DFT results

formula & space group & system & functional & remark & result \\
\hline
ordered Sc0.5Al0.5N & P3m1, no. 156 & - & DFT (PBEsol) & - & length of lattice vector a 3.328 angstrom; cell parameter along the c axis 5.102 angstrom; mass per unit volume 3.392 g/cm^3; mean nearest-neighbor separation 1.940 angstrom; smallest interatomic separation 1.884 angstrom \\
C15 NbCr2 & Fd-3m & neutral Nb-on-Cr antisite, 24-atom cell & TPSS & doubtful: the average over energy may be far from the value at the Fermi level itself, and can even change the other way & D(E) averaged from about 0.4 eV below to about 0.4 eV above E_F 0.957 states/eV per atom \\